According to HSE06, a Sn substitutional on Sb in Ca$_{2}$RaSb$_{2}$ (P$\bar{3}$m1) (1 of 12 replaced) (remark: doubtful: it includes the strain energy of another functional's geometry) has a substitutional energy of 2.16 eV.

According to r2SCAN+rVV10, a Ti substitutional on Al (site 4 of 5) in ordered In$_{0.375}$Al$_{0.625}$P (R3m) (1 of 20 replaced) has a substitutional energy of 0.84 eV.